HSE06 predicts that chalcopyrite BeSnAs$_2$ has a calculated minimum direct band gap of 1.55 eV.